With vdW-DF2, we obtain for a (110) film of MgAuSb (about 11 Å thick (on the ordered crystal's own axes), with Cd for the outermost Mg) a density of states within about 0.2 eV of the Fermi level of 0.238 states/eV per atom.
Calculations on the (110) surface of CuSnSb2 in I-42d (4.3 Å film) with DFT (PBEsol) yield a work function of 4.66 eV.